Within HSE06, a native In interstitial in orthorhombic ScInTe$_{3}$ [Cmc2$_{1}$] (remark: further charges may be stable) is found to have a transition level above valence band (+3/+2) of 0.03 eV, a transition level below conduction band (+3/+2) of 1.13 eV, a transition level above valence band (+2/+1) of 0.23 eV and a transition level below conduction band (+2/+1) of 0.93 eV. Pb(001) bonded to SiO$_{2}$(0001) (quartz type) was studied in r²SCAN+rVV10, where its spacing equals 3.43 Å.